First-principles data

hexagonal ReSeTe (P-6m2) was studied in PBE+D3(BJ), where its unit-cell edge length a equals 3.402 Å, its length of lattice vector c equals 12.95 Å, its mass per unit volume equals 10.05 g/cc and its mean nearest-neighbor separation equals 2.613 Å.
orthorhombic KMnTa2O7 (Pmc21) was studied in PBE+U, where its unit-cell edge length a equals 11.06 Å, its lattice parameter b equals 5.094 Å and its length of lattice vector c equals 5.336 Å.